First-principles data

Formula  Symmetry  Theory  Enthalpy of formation [eV per atom]
SnGeO4  Cmmm  DFT-HSE06  -1.6
NaMgBO$_3$  C2/c  DFT-r2SCAN  -2.6